Calculated properties

compound & case & method & remark & segregation energy relative to the middle of the film (negative if favorable) [eV per N] \\
\hline
a free-standing (110) film of 6 cation layers cut from rutile (P42/mnm) SnO2 & 2×1 cell, bare, doped with 2 N for O and 1 O vacancy per 43 Å² cell, dopants in the outermost cation layer & r²SCAN+rVV10 & this method missed its lab check & -1.272 \\